Simulation summary

- Si₀.₅Ge₀.₅(100) with Si–OH and Ge–H on every dimer, alternating sides along the dimer row, surface Si atom (bonded to O and 2 Ge, and to C of the adsorbate; 1.3 Å below the adsorbate-free surface's top heavy atom) beside reacted C2H4 (inserted into a surface Ge-Si bond), areal coverage of 0.82 per square nanometer: r2SCAN ΔSCF on r2SCAN+rVV10 geometries (remark: one random arrangement of the alloy; other products may be lower) binding energy Eb of the silicon 2p3/2 level with respect to the vacuum level of the surface without adsorbates (calibrated to one measured line) 104.60 eV, Si 2p3/2 core-level shift with respect to the substrate line 0.97 eV, initial-state contribution to the Si 2p3/2 core-level shift relative to the substrate peak 0.36 eV, Si 2p3/2 final-state shift vs. the substrate line 0.61 eV